[r2SCAN] Rh₂Ga₉ (I4/m), (110) slab: γ_surf = 0.6 J m⁻²
[DD-RSH-CAM with spin-orbit coupling] rhombohedral KNbO3 (R3m): calculated smallest vertical gap relative to the band gap Eg, both from DD-RSH-CAM = 0.97 eV
[Meep, on r2SCAN with the gap of HSE06] K₂BaS₂ (P3̄m1): wire-grid PER at 193 nm = 21.4 dB, WGP transmittance at 193 nm = 36 %
[r2SCAN with the coupling to phonons] ThB₁₂ (Fm3̄m): linear specific heat coefficient at the r2SCAN level = 4.65 mJ/(mol K²)